Simulation summary

## a-InGaZnO4 at a low density of 5.24 g/cm³, In atom (bonded to 6 O; 2.78 Å from the defect) at interstitial H (charge +1; as a hydroxyl; nearest metals Zn at 2.5 Å, Zn at 2.5 Å, In at 2.8 Å, In at 2.8 Å and Ga at 2.9 Å)
r2SCAN results
remark: such values missed their lab check, which had only other elements; a learned potential made the glass; includes a lasting rearrangement of the glass
C_Q(¹¹⁵In): -304 MHz
ηQ: 0.53